First-principles data

r2SCAN+rVV10 predicts that amorphous Al65Ca19Si16 oxynitride with 38% N (remark: a learned potential made the glass) has a mean Born charge (Al) of 2.61 e, a mean Born charge (Ca) of 2.41 e, a mean Born charge (N) of -2.29 e, a mean Born charge (O) of -1.99 e and a mean Born charge (Si) of 2.95 e.
r2SCAN+rVV10 gives amorphous tantalum aluminum barium oxide (Al/(Ta+Al+Ba) = 0.27, Ba/(Ta+Al+Ba) = 0.11) (remark: a learned potential made the glass) a mean Born charge (Al) of 3.16 e, a mean Born charge (Ba) of 2.88 e, a mean Born charge (O) of -2.21 e and a mean Born charge (Ta) of 5.44 e.
r2SCAN+rVV10 predicts that amorphous hafnium zirconium lanthanum aluminum oxide (Zr/(Hf+Zr+La+Al) = 0.29, La/(Hf+Zr+La+Al) = 0.21, Al/(Hf+Zr+La+Al) = 0.12) (remark: a learned potential made the glass) has a mean Born charge (Al) of 2.97 e, a mean Born charge (Hf) of 4.86 e, a mean Born charge (La) of 4.22 e, a mean Born charge (O) of -2.47 e and a mean Born charge (Zr) of 4.99 e.
r2SCAN+rVV10 gives amorphous zirconium lanthanum hafnium oxide (La/(Zr+La+Hf) = 0.36, Hf/(Zr+La+Hf) = 0.27) (remark: a learned potential made the glass) a mean Born charge (Hf) of 4.93 e, a mean Born charge (La) of 4.26 e, a mean Born charge (O) of -2.59 e and a mean Born charge (Zr) of 5.02 e.
r2SCAN+rVV10 gives amorphous Si82Al18 oxynitride with 67% N (remark: a learned potential made the glass) a mean Born charge (Al) of 2.83 e, a mean Born charge (N) of -2.32 e, a mean Born charge (O) of -1.99 e and a mean Born charge (Si) of 3.25 e.
r2SCAN+rVV10 predicts that amorphous HfAlSiZrON (16.3 at.% Hf, 10.8 at.% Al, 6.3 at.% Si, 3.7 at.% Zr, 50.9 at.% O and 11.9 at.% N) (remark: a learned potential made the glass) has a mean Born charge (Al) of 2.93 e, a mean Born charge (Hf) of 4.62 e, a mean Born charge (N) of -2.66 e, a mean Born charge (O) of -2.24 e, a mean Born charge (Si) of 3.41 e and a mean Born charge (Zr) of 4.84 e.
r2SCAN+rVV10 gives amorphous In57Hf25Al18 oxide (remark: a learned potential made the glass) a mean Born charge (Al) of 2.83 e, a mean Born charge (Hf) of 4.79 e, a mean Born charge (In) of 3.28 e and a mean Born charge (O) of -2.19 e.
r2SCAN+rVV10 gives amorphous Te-Ge-Se (35 at.% Ge and 19 at.% Se, balance Te) (remark: a learned potential made the glass) a mean Born charge (Ge) of 2.16 e, a mean Born charge (Se) of -1.78 e and a mean Born charge (Te) of -0.87 e.
r2SCAN+rVV10 predicts that amorphous silicon boron phosphorus oxide (B/(Si+B+P) = 0.34, P/(Si+B+P) = 0.19) (remark: a learned potential made the glass) has a mean Born charge (B) of 2.36 e, a mean Born charge (O) of -1.55 e, a mean Born charge (P) of 3.36 e and a mean Born charge (Si) of 3.29 e.
r2SCAN+rVV10 gives amorphous SiS (remark: a learned potential made the glass) a mean Born charge (S) of -1.44 e and a mean Born charge (Si) of 1.44 e.
r2SCAN+rVV10 gives amorphous Ge2PSe7 (remark: a learned potential made the glass) a mean Born charge (Ge) of 2.38 e, a mean Born charge (P) of 1.32 e and a mean Born charge (Se) of -0.87 e.
r2SCAN+rVV10 predicts that amorphous hafnium silicon strontium oxide (Si/(Hf+Si+Sr) = 0.35, Sr/(Hf+Si+Sr) = 0.08) (remark: a learned potential made the glass) has a mean Born charge (Hf) of 4.70 e, a mean Born charge (O) of -2.14 e, a mean Born charge (Si) of 3.48 e and a mean Born charge (Sr) of 2.62 e.
r2SCAN+rVV10 gives amorphous SiBaON (35.7 at.% Si, 2.7 at.% Ba, 37 at.% O and 24.7 at.% N) (remark: a learned potential made the glass) a mean Born charge (Ba) of 2.69 e, a mean Born charge (N) of -2.14 e, a mean Born charge (O) of -1.81 e and a mean Born charge (Si) of 3.18 e.
r2SCAN+rVV10 predicts that amorphous aluminum hafnium oxide (Al0.86Hf0.14O1.57) (remark: a learned potential made the glass) has a mean Born charge (Al) of 2.82 e, a mean Born charge (Hf) of 4.48 e and a mean Born charge (O) of -1.95 e.
r2SCAN+rVV10 gives amorphous Si74Mg20P6 oxide (remark: a learned potential made the glass; the cells have voids) a mean Born charge (Mg) of 2.01 e, a mean Born charge (O) of -1.62 e, a mean Born charge (P) of 3.41 e and a mean Born charge (Si) of 3.18 e.
r2SCAN+rVV10 predicts that amorphous In61Si20Mg19 oxide (remark: a learned potential made the glass) has a mean Born charge (In) of 3.19 e, a mean Born charge (Mg) of 2.09 e, a mean Born charge (O) of -1.98 e and a mean Born charge (Si) of 3.18 e.